Calculated properties

At the r2SCAN+rVV10 level, monoclinic RbAgPuTeSe$_2$ (space group No. 11) shows a closest Ag–Se contact distance of 2.69 angstrom, a closest Ag–Te contact distance of 2.82 angstrom, a closest Pu–Se contact distance of 2.84 angstrom and a closest Rb–Se contact distance of 3.44 angstrom.
At the r2SCAN level, orthorhombic Pr$_2$Zn$_5$Sn (space group No. 63) shows a nearest-neighbour spacing d(Zn–Zn) of 2.54 angstrom, a closest Zn–Sn contact distance of 2.66 angstrom and a closest Pr–Zn contact distance of 3.14 angstrom.
According to r2SCAN+rVV10, triclinic OsTe$_2$Cl$_{12}$ (space group No. 2) has a closest Os–Cl contact distance of 2.31 angstrom and a closest Te–Cl contact distance of 2.33 angstrom.
At the r2SCAN+U+rVV10 level, Cs3Pb2CuCl9 (space group C2/m) shows a closest Cu–Cl contact distance of 2.32 angstrom, a closest Pb–Cl contact distance of 2.74 angstrom and a closest Cs–Cl contact distance of 3.64 angstrom.